First-principles data

tetragonal (P42/nmc) ZrO2 with La on 6.25% of the cation sites and Ta on 6.25% of the cation sites (clamped to the polar phase's (001) plane at 0% biaxial strain, in its own lowest orientation, one quasi-random Zr28La2Ta2O64 cell) was studied in HSE06 on r²SCAN+rVV10 geometries (remark: not checked against measurements), where its calculated band gap (counting any defect levels) equals 5.53 eV.

Within r²SCAN + T-matrix and Boltzmann transport, an In substitutional (InSi) in c-Si (defects of charge -1 at 1 × 10²⁰ cm⁻³, no scattering by free electrons or holes) (remark: this method missed its lab check on dopants that give free carriers) is found to have a mean phonon-defect scattering rate from the force-constant change alone (1 THz) of 0.025 ns⁻¹, a mean phonon-defect scattering rate from the force-constant change alone (1.5 THz) of 0.13 ns⁻¹, a mean phonon-defect scattering rate from the force-constant change alone (2 THz) of 0.47 ns⁻¹, a mean phonon-defect scattering rate from the force-constant change alone (3 THz) of 6.9 ns⁻¹, a mean phonon-defect scattering rate from the force-constant change alone (4 THz) of 90 ns⁻¹ and a mean phonon-defect scattering rate from the force-constant change alone (6 THz) of 52 ns⁻¹.

Within BEEF-vdW on rescaled rev-vdW-DF2 geometries, near-surface F diffusion into the Si-terminated CoSi2(111) slab (F coverage 4.0 nm⁻² (2 per cell), least strongly bound atom, lowest-energy adsorption site → lowest-energy subsurface site (depth ≤ 2.58 Å), others stay on the surface) (remark: not checked against measurements; the thin clean slab is slightly more stable with its upper planes slid) is found to have an overall barrier (without zero-point energy) of 4.52 eV.

Within ωB97M-V//ωB97X-D3(BJ), the gas-phase dissociation HfCl3(OEt)⁻ → HfCl3 + OEt⁻ (remark: not checked against measurements) is found to have a dissociation energy at 0 K of 4.41 eV.

Within r²SCAN+rVV10, the etch step (*O)3Hf(OH) + HF(g) → (*O)3HfF + H2O(g) (HF replacing OH; Hf in place of the reacting Si atom) on (101) surface of α-cristobalite SiO2 with a single-silanol density of 4.9 nm⁻² (1.63 nm² slab model) (remark: the saddle covers only a later part of the step) is found to have a change in the cell's outward dipole (at the transition state, from the surface before the step) of -0.08 e Å.

Within ωB97M-V//r²SCAN+rVV10, the reaction AsH2C(CH3)3(g) → AsHC(CH3)3* + H* (dissociative adsorption; AsHC(CH3)3 goes to the In atom and H to the P atom) at the two atoms of one dimer (bare In and bare P) on clean InP(001) with the (2×4) mixed-dimer reconstruction (lateral cell area of 2.77 nm²) (remark: r2SCAN+rVV10 missed its lab check on barriers) is found to have an activation barrier (from the adsorbed state) of 1.35 eV, a transition-state energy (relative to the separated reactants) of 0.42 eV, a reverse barrier of 1.60 eV and an overall barrier (largest rise from any state to a later one) of 1.35 eV.

an isolated pair of neutral Co and Xe atoms (lowest electronic state found, spin-unrestricted) was studied in scalar-relativistic PBE0 (remark: unlike r2SCAN's), where its net number of unpaired spins (0.35 Å apart) equals 3.

Within DFT-r2SCAN, Cu diffusing by the vacancy mechanism in MoP in P-6m2, No. 187 (on the P sublattice, in a pair with one P vacancy) is found to have a Bader charge of Cu (at the transition state) of -0.37 e, a magnetic moment of Cu (at the transition state) of 0.0 μB, a relaxation volume (at the transition state) of -2.4 Å³, a shortest Cu-Mo distance (at the transition state) of 2.51 Å and a shortest Cu-P distance (at the transition state) of 3.06 Å.

Within r²SCAN+rVV10, the reaction Si-O + H2O → Si-OH + H-O of one molecule with one Si-O bond in non-crystalline CaMgSi2O6 (transition state for one 1.7 Å Si–O bond chosen for a low TS energy, attacked Si bonded to 5 O, leaving O bonded to 2 Si with a bond angle of 126°) (remark: a learned potential made the glass; other bonds change too) is found to have a Bader charge of the attacked Si of 3.24 e, a Bader charge of the leaving O of -1.55 e, a Bader charge of the molecule's O of -1.38 e and a Bader charge of the transferred H of 0.64 e.

gaseous InMe2Ph⁻ (doublet, anion of: dimethyl(phenyl)indium) was studied in ωB97X-D3(BJ), where its zero-point energy equals 4.326 eV.

Within RPBE, the vacancy-mediated Mo self-diffusion jump in Mo in Im-3m, No. 229 (d = 2.73 Å, Δ(x, y, z) = (0.5, 0.5, 0.5) in fractional coordinates) (remark: not checked against measurements) is found to have an energy barrier of 1.24 eV.

Within RPBE + harmonic transition-state theory on rescaled r²SCAN geometries and vibrations, diffusion of interstitial F in Pd2Si in P-62m, No. 189 (along the fastest direction [001], p(F2) = 1 bar, assuming a dilute solution and no compound formation) (remark: not checked against measurements; beyond the dilute limit, so only a formal value) is found to have a log10 of the permeability in atoms/(m s) (100 °C) of 11.6, a log10 of the permeability in atoms/(m s) (400 °C) of 14.5 and a log10 of the permeability in atoms/(m s) (800 °C) of 16.0.

the gas-phase ion-pair formation e⁻ + GaH3(NMe3) → GaH2(NMe3)⁺ + H⁻ + e⁻ was studied in CCSD(T)//ωB97X-D3(BJ) (remark: not checked against measurements), where its thermochemical threshold energy at 0 K equals 8.17 eV.

A vacant Hf site (VHf) in HfSiO4 in I41/amd, No. 141 (charge +2, spin 1, about C2 symmetry, nucleus: Si with 4 O at 1.60 to 1.70 Å, 1.7 Å from the atom with the most spin, mean of 2 alike) was studied in DD-PBE0 on HSE06 geometries (remark: the state is in doubt), where its net spin on the atom (in its Voronoi cell) equals -0.005 electrons.

the aqueous cleavage of the Si-N bond of Si(OH)3-N(SiH3)2 (a cluster model of silicon nitride) by NH2O⁻ (3 further explicit waters, etchant at 1 mol/L, associative path) was studied in ωB97M-V/SMD//B3LYP-D4 (remark: this method missed its lab check; the change with temperature is unreliable; ωB97M-V's Si-N barriers are far below those from measured etch rates), where its Gibbs energy barrier at 80 °C (largest rise from the reactants or any minimum reached first) equals 72.0 kJ/mol and its log10 of the Eyring rate per bond in s⁻¹ (80 °C, 1 mol/L of etchant) equals 2.2.

Within rev-vdW-DF2, Rh_Pd in free-standing monolayer penta-PdS2 is found to have a most stable charge with Fermi level in mid gap of 0.00 e.